Crystal	Case	Theory	Remark	Result
SiIN(CH3)2* dissociation to SiN(CH3)2* and I* on C54-phase TiSi2(131) with mixed Si/Ti termination (indexed with a < b < c)	-	harmonic transition-state theory on optB88-vdW//rev-vdW-DF2	the same calculation in rev-vdW-DF2 missed its lab check on barriers; the barrier may be far too high, as the path may not begin at the reactant's lowest pose; the path may not begin at the reactant's pose; the saddle is mainly another motion than the bond's breaking	log10 of the reverse rate coefficient in s⁻¹ per surface site at 300 °C, for unit coverages of the reacting species -1.8
bixbyite indium sesquioxide	point defect S_O, total spin moment of 0 μB in the +6 charge state and 1 μB in the +5 charge state	DD-r2SCAN	it has rearranged away from the named sites; the same atoms are lower as another defect; a lower electronic state was found; one charge is never the lowest (negative U); an unsure charge correction; one vibration describes it poorly; such values missed their lab check	Huang–Rhys factor in charge state +6, starting from the geometry of charge state +5 48; effective harmonic phonon energy of the q = +6 potential energy curve in the +6/+5 configuration coordinate diagram 72 meV; effective harmonic phonon energy of the q = +5 potential energy curve in the +6/+5 configuration coordinate diagram 30 meV
the gas-phase dissociative ionization e⁻ + Si(OMe)3(OtBu) → Si(OMe)2(OtBu) + OCH3⁺ (rearranged) + 2 e⁻	-	PBE0-D3(BJ)//ωB97X-D3(BJ)	not checked against measurements	reaction threshold energy from thermochemistry at 0 K 12.39 eV
freestanding (001)-oriented film of θ-phase Al2O3 (C2/m, 6 cation layers thick)	indexing cell 11.8 × 2.9 × 5.6 Å, surface cell 2×1, HCl coverage per face: 2 per 34 Å²	r2SCAN+rVV10	not checked against measurements; sensitive to the arrangement of H; the k-mesh can miss a band edge	average ionization potential of the two surfaces 6.13 eV; χ (mean of both faces) 2.51 eV; computed VBM–CBM gap (counting any surface states) 3.62 eV
polar o-phase (Pca21) Hf0.5Zr0.5O2 (001) film with 3 layers of metal ions and vacuum on both sides	adsorbate-free, polar along c, Hf and Zr ordered in alternate layers	one-shot HSE06 on r2SCAN+rVV10 orbitals and geometries	not checked against measurements; it may have no barrier to the lower form; only metastable; the k-mesh can miss a band edge	E_vac − E_CBM(bulk) at the positive polar face 1.24 eV; electron affinity E_vac − EC (bulk EC, surface with negative bound polarization charge) 3.62 eV
CCHCHCHCC* on Ru(10-15)	-	r2SCAN+rVV10//rev-vdW-DF2	the same calculation in rev-vdW-DF2 missed its lab check	ΔEf [CH4(g)/H2(g) reference] 5.51 eV
amorphous InGaZnO4	In atom (neighbours O at 2.04, 2.04, 2.14, 2.15 and 2.31 Å; nearest metal Ga at 2.84 Å; 2.7 Å from the defect) at interstitial H (charge +1; as a hydroxyl; nearest metals Ga at 2.4 Å, Ga at 2.6 Å, In at 2.7 Å, In at 2.8 Å and In at 2.8 Å)	LAK ΔSCF on r2SCAN geometries	not checked against measurements; a learned potential made the glass; without the cell's charged background, about 0.2 eV higher per unit of positive charge	EB(In 3d) − ⟨EB(In 3d, defect-free film)⟩ 0.63 eV
aluminum nitride	point defect Na_i, [defect] = 1×10²⁰ cm⁻³, q = +1, ignoring scattering from mobile carriers	HSE06 (partly with r2SCAN force constants) + T-matrix and Boltzmann transport	the same calculation in r2SCAN missed its lab check on dopants that give free carriers; the defect's scattering is probably a little low	phonon thermal conductivity normal to the c-axis at 300 K 221 W/(m K); κph(300 K) along c 196 W/(m K)